DFT results

| Crystal | Space group | Method | Energy of formation [eV/atom] |
|---|---|---|---|
| BaLa2Zn | P4/mmm | r²SCAN | -0.11 |